First-principles data

[ωB97X-D3(BJ)] gas-phase oxidative addition of CH4 to CoH(PF3)3 to form CoH2(CH3)(PF3)3 (remark: the path may end in a higher isomer of the product): Hirshfeld charge on Co in the product = -0.20 e